First-principles data

Compound  Symmetry  Functional  Computed absolute difference between the optical band gap and 3.1 eV [eV]
TiNBr  Pca21  derived from G0W0 with the Bethe-Salpeter equation (from r2SCAN)  0.09
Sr2PCl  R-3m  derived from G0W0 with the Bethe-Salpeter equation (from r2SCAN)  0.55
NaSr2YSe4  Cmmm  derived from G0W0 with the Bethe-Salpeter equation (from r2SCAN)  0.42
Cs5NaSe3  Amm2  derived from G0W0 with the Bethe-Salpeter equation (from r2SCAN)  0.27
Rb5LiO2S  P4/mmm  derived from G0W0 with the Bethe-Salpeter equation (from r2SCAN)  1.21
KSr2ScSe4  Cmmm  derived from G0W0 with the Bethe-Salpeter equation (from r2SCAN)  0.12
RbCaAs  P4/nmm  derived from G0W0 with the Wannier-Mott model (from r2SCAN)  0.71